Computed values

compound  theory  remark  vibrational contribution to the thermal conductivity at room temperature [W m⁻¹ K⁻¹]
Co–Fe–Hf glass (74 at.% Co, 15 at.% Fe and 11 at.% Hf)  r2SCAN  a learned potential made the glass; this method failed its lab check  0.74
Fe–Co–B glass (58 at.% Fe, 7 at.% Co and 35 at.% B)  r2SCAN  a learned potential made the glass; this method failed its lab check  0.87
Ni–Fe–B glass (57 at.% Ni, 33 at.% Fe and 10 at.% B)  r2SCAN  a learned potential made the glass; this method failed its lab check  1
Fe–B–P glass (76 at.% Fe, 9 at.% B and 15 at.% P)  r2SCAN  a learned potential made the glass; this method failed its lab check  0.88
Co–Cr–Si glass (62 at.% Co, 20 at.% Cr and 18 at.% Si)  r2SCAN  a learned potential made the glass; some cells are partly ordered; this method failed its lab check  0.89
amorphous Fe68P19B13  r2SCAN  a learned potential made the glass; this method failed its lab check  0.83
Fe–Si–B–C glass (81 at.% Fe, 3.5 at.% Si, 13.5 at.% B and 2 at.% C)  r2SCAN  a learned potential made the glass; this method failed its lab check  0.92
Co–Si–B glass (66 at.% Co, 20 at.% Si and 14 at.% B)  r2SCAN  a learned potential made the glass; this method failed its lab check  0.88
amorphous Fe72B16Zr12  r2SCAN  a learned potential made the glass; this method failed its lab check  0.80
amorphous Co67B16Si12Fe5  r2SCAN  a learned potential made the glass; this method failed its lab check  0.90
Fe–Co–Y–B glass (39 at.% Fe, 21 at.% Co, 15 at.% Y and 25 at.% B)  r2SCAN  a learned potential made the glass; this method failed its lab check  0.69
amorphous Mo76Fe15N9  r2SCAN  a learned potential made the glass; some cells are partly ordered; this method failed its lab check  0.74
Fe–Hf–Co–B glass (67 at.% Fe, 13 at.% Hf, 10 at.% Co and 10 at.% B)  r2SCAN  a learned potential made the glass; this method failed its lab check  0.67
Co–Fe–Zr–B glass (64 at.% Co, 12 at.% Fe, 9 at.% Zr and 15 at.% B)  r2SCAN  a learned potential made the glass; this method failed its lab check  0.84
Fe–Co–Si–B glass (56 at.% Fe, 20 at.% Co, 8 at.% Si and 16 at.% B)  r2SCAN  a learned potential made the glass; this method failed its lab check  0.87
amorphous Co73B20Zr7  r2SCAN  a learned potential made the glass; this method failed its lab check  0.87
Co–B–P glass (70 at.% Co, 12 at.% B and 18 at.% P)  r2SCAN  a learned potential made the glass; this method failed its lab check  0.84
Ni–Y glass (77 at.% Ni and 23 at.% Y)  r2SCAN  a learned potential made the glass; this method failed its lab check  0.66
Fe–Co–Zr glass (78 at.% Fe, 12 at.% Co and 10 at.% Zr)  r2SCAN  a learned potential made the glass; some cells are partly ordered; this method failed its lab check  0.84
Fe–Cr–B glass (58 at.% Fe, 32 at.% Cr and 10 at.% B)  r2SCAN  a learned potential made the glass; this method failed its lab check  0.94
Fe–Co–B glass (82 at.% Fe, 6 at.% Co and 12 at.% B)  r2SCAN  a learned potential made the glass; this method failed its lab check  1
Co–Cr–Al–B glass (51 at.% Co, 16 at.% Cr, 8 at.% Al and 25 at.% B)  r2SCAN  a learned potential made the glass; this method failed its lab check  0.86
amorphous Co48Fe30Nb11P11  r2SCAN  a learned potential made the glass; this method failed its lab check  0.85
Fe–Zr–Co glass (68 at.% Fe, 20 at.% Zr and 12 at.% Co)  r2SCAN  a learned potential made the glass; this method failed its lab check  0.80